Computed values

Crystal  System  Method  E<sub>surf</sub> [J/m^2]
inverse Heusler CoFe<sub>2</sub>Si  (110) surface plane  r²SCAN  2.3